Calculations on La4Sb2N2S (space group C2/m) with hybrid DFT (HSE06) yield a theoretical band gap with spin-orbit coupling of 0.00 eV.
With DFT (r2SCAN), we obtain for TiFeCuSn (space group #216) a theoretical band gap with spin-orbit coupling of 0.00 eV.
Calculations on Ru5Al4Sn (space group #123) with DFT (r2SCAN) yield a theoretical band gap with spin-orbit coupling of 0.00 eV.
With DFT (r2SCAN), we obtain for NiAs-type NiBi (space group P63/mmc) a theoretical band gap with spin-orbit coupling of 0.00 eV. In the lab, NiBi (P63/mmc) shows a band gap of 0 eV (B8_1, a metal, no gap).
Calculations on ScHf2Sn (space group #63) with DFT (r2SCAN) yield a theoretical band gap with spin-orbit coupling of 0.00 eV.
With DFT (r2SCAN), we obtain for Pd3AuSn6 (space group #166) a theoretical band gap with spin-orbit coupling of 0.00 eV.
Calculations on RhSnAs (space group #14) with hybrid DFT (HSE06) yield a theoretical band gap with spin-orbit coupling of 0.00 eV.
Calculations on MnNiPtAl (space group #216) with DFT (r2SCAN) yield a theoretical band gap with spin-orbit coupling of 0.00 eV.
Calculations on Hf2Ta4C3As3 (space group C2/c) with DFT (r2SCAN) yield a theoretical band gap with spin-orbit coupling of 0.00 eV.
With DFT (r2SCAN), we obtain for YPt2CuAl (space group #119) a theoretical band gap with spin-orbit coupling of 0.00 eV.
With DFT (r2SCAN), we obtain for HfGa4Al (space group P21/m) a theoretical band gap with spin-orbit coupling of 0.00 eV.
Calculations on AgPb5Br12 (space group C2/m) with r2SCAN+rVV10 yield a theoretical band gap with spin-orbit coupling of 0.43 eV.
Calculations on MgSnP (space group #12) with r2SCAN+rVV10 yield a theoretical band gap with spin-orbit coupling of 0.00 eV.
With r2SCAN+rVV10, we obtain for In2Bi (space group #69) a theoretical band gap with spin-orbit coupling of 0.00 eV.
With r2SCAN+rVV10, we obtain for La3Pd3Te4 (space group #220) a theoretical band gap with spin-orbit coupling of 0.00 eV.
With DFT (r2SCAN), we obtain for TiW2Mn (space group #129) a theoretical band gap with spin-orbit coupling of 0.00 eV.
Calculations on Ca2BiF2 (space group #139) with DFT (r2SCAN) yield a theoretical band gap with spin-orbit coupling of 0.00 eV.
With DFT (r2SCAN), we obtain for L21 Fe2TaGa a theoretical band gap with spin-orbit coupling of 0.00 eV.
With DFT (r2SCAN), we obtain for La2IrPd3Ge4 (space group P4mm) a theoretical band gap with spin-orbit coupling of 0.00 eV.
With hybrid DFT (HSE06), we obtain for Au2Sn2Sb (space group #9) a theoretical band gap with spin-orbit coupling of 0.00 eV.
With DFT (r2SCAN), we obtain for Ta7W (space group R-3m) a theoretical band gap with spin-orbit coupling of 0.00 eV.
Calculations on Au4ZnGa2 (space group R-3m) with DFT (r2SCAN) yield a theoretical band gap with spin-orbit coupling of 0.00 eV.
Calculations on ScFeRh2Sb2 (space group Pmn21) with DFT (r2SCAN) yield a theoretical band gap with spin-orbit coupling of 0.00 eV.
Calculations on Hf3Co2 (space group Immm) with DFT (r2SCAN) yield a theoretical band gap with spin-orbit coupling of 0.00 eV.